LAK run on GaInAs2 (R-3m) (remark: doubtful) finished: average vF = 7.441 10⁵ m/s
PBEsol run on ZrBaO2 (R3m), under uniaxial strain of -1% in the [0001] direction finished: average vF = 1.776 10⁵ m/s
PBEsol run on Mn2STe (R-3m), under uniaxial strain of +1.2% in the [0001] direction finished: average vF = 2.132 10⁵ m/s, largest single-site spin moment (m_max) = 3.713 μ_B, E_strained − E_unstrained = 0.490 meV atom⁻¹, tension-positive uniaxial stress = 0.747 GPa
PBE run on Al3Ag (P4/mmm) (remark: doubtful) finished: average vF = 9.715 10⁵ m/s
rev-vdW-DF2 run on Ag2NiAl (P3m1), at 2.5 GPa (remark: doubtful) finished: average vF = 5.607 10⁵ m/s
LDA run on ZnPbS2 (P4mm), at 4 GPa finished: average vF = 5.023 10⁵ m/s
PBEsol run on SiGe (P63/mmc) finished: average vF = 11.71 10⁵ m/s
r²SCAN run on Cu3Au-type MnPt3 (remark: doubtful) finished: average vF = 4.727 10⁵ m/s
LDA run on CdAl2 (I4/mmm) finished: average vF = 13.41 10⁵ m/s
r²SCAN run on GaAuTe2 (R3m), in the AuInTe2 lattice finished: average vF = 3.472 10⁵ m/s
MS2 run on ScNi (Pm-3m) finished: average vF = 6.304 10⁵ m/s
PBE run on rock-salt TbN finished: average vF = 0.864 10⁵ m/s, polycrystalline shear modulus in the Voigt-Reuss-Hill approximation = 111.8 GPa, E_Hill = 266.3 GPa, elastic constant C11 = 294.4 GPa, elastic constant C12 = 67.80 GPa, elastic constant C44 = 110.9 GPa
WC run on Heusler MnCo2Sb (Fm-3m) finished: average vF = 3.706 10⁵ m/s, largest single-site spin moment (m_max) = 3.345 μ_B
PBE+D3(BJ) run on InCuAsCl (R3m), in the CuGaAsCl lattice finished: average vF = 4.384 10⁵ m/s
PBE run on Ru2GeSi (P4/mmm), (110) plane strained biaxially by +2%, remaining dimensions unchanged (remark: doubtful) finished: average vF = 7.591 10⁵ m/s
LDA run on MgInLi2 (Fm-3m), at 2 GPa (remark: doubtful) finished: average vF = 10.20 10⁵ m/s
PBE run on ZrHfN2 (P-6m2), under uniaxial strain of +1.2% in the [0001] direction (remark: doubtful) finished: average vF = 5.586 10⁵ m/s
PBE run on delta-TaN (remark: doubtful) finished: average vF = 9.996 10⁵ m/s
WC run on L12 Al3Lu (Pm-3m) (remark: doubtful) finished: average vF = 7.235 10⁵ m/s
TPSS run on AlAgAu (R3m), in the AuAgIn lattice (remark: doubtful) finished: average vF = 9.221 10⁵ m/s
LDA run on W3Cu (Fm-3m) (remark: doubtful) finished: average vF = 2.627 10⁵ m/s
PBE run on Al2CuCo (R3m) (remark: doubtful) finished: average vF = 3.204 10⁵ m/s, largest single-site spin moment (m_max) = 1.030 μ_B
r²SCAN run on hcp Re (P63/mmc) (remark: doubtful) finished: average vF = 5.256 10⁵ m/s
r²SCAN run on CsCl-type CoSi (remark: doubtful) finished: average vF = 3.727 10⁵ m/s